Calculated properties

GGA-PBEsol gives ordered TiSi0.75Ge0.25Te [I-42m] a D_calc of 6.400 g/cm³, an average nearest-neighbor distance of 2.660 Å, a unit-cell edge length a of 5.083 Å, a lattice parameter c of 17.25 Å, an average distance d_avg from Ge to the 8 nearest atoms of 2.615 Å and an average distance d_avg from Si to the 8 nearest atoms of 2.606 Å.
r²SCAN gives TiZr2Zn3 [P4/mmm] a D_calc of 6.830 g/cm³, an average nearest-neighbor distance of 2.787 Å, a unit-cell edge length a of 3.245 Å, a lattice parameter c of 9.846 Å and a mean distance between the titanium site and the 8 closest atoms of 2.711 Å.
r²SCAN gives HfCuIn [Immm] a D_calc of 10.80 g/cm³, an average nearest-neighbor distance of 2.653 Å, a unit-cell edge length a of 4.390 Å, a lattice parameter b of 6.165 Å, a lattice parameter c of 8.109 Å and a mean distance between the indium site and the 11 closest atoms of 2.960 Å.
GGA-PBEsol predicts that Ti3Nb2Cu [P4/mmm] has a D_calc of 6.850 g/cm³, an average nearest-neighbor distance of 2.729 Å, a unit-cell edge length a of 3.194 Å, a lattice parameter c of 9.337 Å and a mean distance between the copper site and the 8 closest atoms of 2.701 Å.
r²SCAN gives P2O2S [P-3m1] a D_calc of 2.656 g/cm³, an average nearest-neighbor distance of 1.726 Å, a unit-cell edge length a of 4.517 Å, a lattice parameter c of 4.459 Å and a mean distance between the phosphorus site and the 4 closest atoms of 2.449 Å.
r2SCAN+rVV10 predicts that lead(II) selenide [P3m1] has a D_calc of 7.741 g/cm³, an average nearest-neighbor distance of 2.889 Å, a unit-cell edge length a of 4.147 Å, a lattice parameter c of 4.122 Å and a mean distance between the lead site and the 3 closest atoms of 2.889 Å. In experiments on PbSe (rock salt, Fm-3m), the density is 8.26 g/cm³.
GGA-PBEsol gives Cu2SiTe3 [Cmc2_1] a D_calc of 5.871 g/cm³, an average nearest-neighbor distance of 2.522 Å, a unit-cell edge length a of 12.40 Å, a lattice parameter b of 7.170 Å, a lattice parameter c of 6.844 Å and a mean distance between the tellurium site and the 4 closest atoms of 2.545 Å. In experiments on Cu2SiTe3 (cubic or tetragonal), the density is 5.47 g/cm³ (300 K).
r²SCAN predicts that Rb2KWS4 [I-42m] has a D_calc of 3.508 g/cm³, an average nearest-neighbor distance of 2.611 Å, a unit-cell edge length a of 8.003 Å, a lattice parameter c of 7.716 Å, an average distance d_avg from K to the 4 nearest atoms of 3.136 Å and an average distance d_avg from Rb to the 4 nearest atoms of 3.275 Å.
r2SCAN+D3(BJ) gives ordered Sb2Te2.75S0.25 [Pm] a D_calc of 6.048 g/cm³, an average nearest-neighbor distance of 2.826 Å, a unit-cell edge length a of 12.06 Å, a lattice parameter b of 4.211 Å, a lattice parameter c of 13.03 Å and a lattice angle β of the conventional cell of 90.67 °.
r²SCAN gives LaCoAl6 [P4/mmm] a D_calc of 4.032 g/cm³, an average nearest-neighbor distance of 2.574 Å, a unit-cell edge length a of 4.205 Å, a lattice parameter c of 8.378 Å and a mean distance between the cobalt site and the 8 closest atoms of 2.470 Å.
GGA-PBEsol gives InSn7 [I-42m] a D_calc of 7.326 g/cm³, an average nearest-neighbor distance of 3.020 Å, a unit-cell edge length a of 8.272 Å, a lattice parameter c of 6.265 Å and a mean distance between the indium site and the 6 closest atoms of 3.081 Å.
r²SCAN gives CsKPdH2 [I4mm] a D_calc of 3.778 g/cm³, an average nearest-neighbor distance of 2.222 Å, a unit-cell edge length a of 4.301 Å, a lattice parameter c of 13.33 Å and a mean distance between the cesium site and the 5 closest atoms of 3.045 Å.
HSE predicts that NbIrSi [F-43m] has a D_calc of 10.15 g/cm³, an average nearest-neighbor distance of 2.553 Å, a unit-cell edge length a of 5.895 Å and a mean distance between the silicon site and the 4 closest atoms of 2.553 Å.
r²SCAN predicts that AuSiP2 [P-4m2] has a D_calc of 6.125 g/cm³, an average nearest-neighbor distance of 2.306 Å, a unit-cell edge length a of 3.627 Å, a lattice parameter c of 5.916 Å and a mean distance between the gold site and the 4 closest atoms of 2.413 Å.
r²SCAN predicts that Y3LuZn2In2 [I4mm] has a D_calc of 6.929 g/cm³, an average nearest-neighbor distance of 3.099 Å, a unit-cell edge length a of 5.113 Å, a lattice parameter c of 14.70 Å, an average distance d_avg from Y to the 14 nearest atoms of 3.365 Å and an average distance d_avg from Lu to the 14 nearest atoms of 3.340 Å.
r²SCAN predicts that Zn4Bi2IBr [I-4] has a D_calc of 5.881 g/cm³, an average nearest-neighbor distance of 2.682 Å, a unit-cell edge length a of 6.233 Å, a lattice parameter c of 12.88 Å and a mean distance between the bismuth site and the 4 closest atoms of 2.635 Å.